Computed values

Formula & Space group & Case & observed & Method & Remark & Result \\
\hline
Mg3 Se1 Te2 & Cc, #9 & conduction electrons & - & r2SCAN + spin-orbit coupling & - & Seebeck coefficient at 600 K (doping 1e+18 per cm³) -414 μV/K; Seebeck coefficient at 600 K (doping 1e+19 per cm³) -234 μV/K; Seebeck coefficient at 600 K (doping 1e+20 per cm³) -141 μV/K \\
Cu1 Hf1 Ni1 Si2 & I4̄m2, #119 & - & - & PBEsol + spin-orbit coupling & - & phonon energy below which half of the resistivity at 77 K lies 14 meV \\
AgCu2SbSe4 & I-42m & holes & - & r2SCAN + spin-orbit coupling & The undoped crystal's own electrons and holes change the coefficient by 10 μV/K or more up to 10²⁰ per cm³ at 300 K, up to 10²⁰ at 600 K and up to 10²¹ at 900 K, and the second set's often at heavier doping and lower temperature too. Those values, of which some even have their sign reversed, hang on the overlap, and on giving electrons and holes the same relaxation time. r2SCAN can close a real gap & highest power factor over relaxation time (with a coefficient of at least 100 microvolt per K, 300 K) 11 ×10¹⁰ W/(m K² s) \\
cuprite-type silver oxide & - & - & - & r2SCAN & may be too low, without LO-TO splitting & highest phonon frequency 550 cm-1 \\
BaCaAl4O8 & Imm2 & - & - & r2SCAN & signs depend on the cell's orientation & electrons' part of the Pockels coefficient (r51) -0.19 pm/V; electrons' part of the Pockels coefficient (r13) -0.19 pm/V; electrons' part of the Pockels coefficient (r42) -0.21 pm/V; electrons' part of the Pockels coefficient (r33) 0.23 pm/V; electrons' part of the Pockels coefficient (r23) -0.21 pm/V \\
beta-molybdenum disilicide & P6₂22, #180 & - & MoSi2 (tetragonal, I4/mmm): bulk modulus 193.5 GPa (about 96% dense, 6.041 g/cc) & r2SCAN & - & highest mode slope 2.8 cm-1/GPa; highest mode Gruneisen parameter 1.48; least Gruneisen parameter of modes from 50 cm-1 0.44; bulk modulus 221 GPa \\
B1 O9 Pr3 W1 & P6₃, #173 & - & - & r2SCAN & signs depend on the cell's orientation & piezoelectric strain coefficient (d14) -2.9 pC/N; piezoelectric strain coefficient (d15) 8.3 pC/N; piezoelectric strain coefficient (d31) 1.0 pC/N; piezoelectric strain coefficient (d33) 2.6 pC/N \\
Ag1 In1 Se1 Te1 & Cc, #9 & - & - & r2SCAN+rVV10 and r2SCAN & - & strongest infrared line 204 cm-1; strongest infrared line's intensity 126 km/mol; total infrared intensity 539 km/mol; highest polar longitudinal frequency 220 cm-1 \\
As3 Bi1 S6 & P2₁/m, #11 & - & - & r2SCAN and r2SCAN+rVV10 & has imaginary modes & electronic permittivity 12.1; refractive index 3.48; birefringence 1.099; reflectance below the gap 0.306; electronic polarisability 42.7 Å³ per formula unit; highest polar longitudinal frequency 378 cm-1 \\
BiCuSCl2 & Cmcm & - & - & HSE06 + spin-orbit coupling & - & undoped conductivity over relaxation time (a, 600 K) 9.7e-05 ×10¹⁸ per Ω m s; undoped conductivity over relaxation time (a, 900 K) 0.010 ×10¹⁸ per Ω m s; undoped conductivity over relaxation time (b, 600 K) 2e-05 ×10¹⁸ per Ω m s; undoped conductivity over relaxation time (b, 900 K) 0.0019 ×10¹⁸ per Ω m s; undoped conductivity over relaxation time (c, 600 K) 4.5e-05 ×10¹⁸ per Ω m s; undoped conductivity over relaxation time (c, 900 K) 0.0047 ×10¹⁸ per Ω m s \\
delta-gallium selenide & - & - & GaSe (hexagonal, P63/mmc): Debye temperature 190 K (at 0 K) & r2SCAN+rVV10 & - & highest phonon frequency 310 cm-1; mean phonon frequency 163 cm-1; Debye temperature of the mean phonon frequency 313 K; widest phonon gap 45 cm-1; zero point energy 30.4 meV/atom; isochoric specific heat at 298 K 0.315 J/(g K) \\
N8 Ti7 Zr1 & Fm3̄m, #225 & T/K = 300 & - & r2SCAN & - & frequency below which heat is carried (50%) 140 cm-1; frequency below which heat is carried (90%) 180 cm-1 \\
In₂(C₂O₄)(SeO₃)₂·4H₂O & P1̄, #2 & holes in the valence band & - & r2SCAN + spin-orbit coupling & - & Seebeck coefficient at 900 K (doping 1e+18 per cm³) 743 μV/K; Seebeck coefficient at 900 K (doping 1e+19 per cm³) 545 μV/K; Seebeck coefficient at 900 K (doping 1e+20 per cm³) 346 μV/K; Seebeck coefficient at 900 K (doping 1e+21 per cm³) 145 μV/K \\
Bi2 O5 S1 & P1, #1 & holes in the valence band & - & HSE06 + spin-orbit coupling & - & highest power factor over relaxation time (300 K) 5.3 ×10¹⁰ W/(m K² s); highest power factor over relaxation time (600 K) 15 ×10¹⁰ W/(m K² s); highest power factor over relaxation time (900 K) 26 ×10¹⁰ W/(m K² s) \\
In3SbS6 & P21/m & - & - & r2SCAN+rVV10 & has imaginary modes & most imaginary phonon frequency -31 cm-1; highest phonon frequency 360 cm-1; highest longitudinal phonon frequency at gamma 360 cm-1 \\
Ca3BiN & P63/mmc & - & - & r2SCAN+rVV10 & - & vibrational free energy (50 K) 39 meV/atom; vibrational free energy (100 K) 35 meV/atom; vibrational free energy (200 K) 16 meV/atom; vibrational free energy (298 K) -12 meV/atom; vibrational free energy (600 K) -139 meV/atom; vibrational free energy (1000 K) -367 meV/atom \\